DFT results

Crystal	System	Theory	Remark	Result
non-crystalline HfO<sub>2</sub> with 6.7 surface OH groups per square nanometer	reaction O-H* + EtI → O-C2H5* + HI (EtI = iodoethane), 1.19 nm² surface unit cell, gas-phase pressure of 10 Pa	transition-state theory on HSE06-D3(BJ)//r2SCAN+rVV10	r2SCAN+rVV10 missed its lab check on sticking probabilities; one patch of a glass that a learned potential made; the saddle may be that of another motion	Arrhenius activation energy E<sub>a</sub> with the adsorbed state as initial state, T = 250 °C 1.27 eV; log10[k(250 °C)/s⁻¹] for the adsorbed precursor state reacting -0.2; log10 of the back-reaction rate constant in s⁻¹ at 250 °C 6.2; log10 of the reactive uptake coefficient at 250 °C -7.6
amorphous SiO2 with 4.1 OH per nm²	reaction OH* + BuNH2 → C4H10N* + H2O (BuNH2 = butylamine), 1.45 nm² cell, gas at 10 Pa	transition-state theory on rev-vdW-DF2//r2SCAN+rVV10	this method missed its lab check on sticking probabilities; a lower path may exist; one patch of a glass that a learned potential made; the slab has a lower form	log₁₀ of the net reaction rate per surface site (s⁻¹) at 150 °C, side reactions ignored -6.7; log₁₀ of the net reaction rate per surface site (s⁻¹) at 250 °C, side reactions ignored -5.0; log₁₀ of the net reaction rate per surface site (s⁻¹) at 350 °C, side reactions ignored -4.5; log₁₀ of the net reaction rate per surface site (s⁻¹) at 450 °C, side reactions ignored -4.0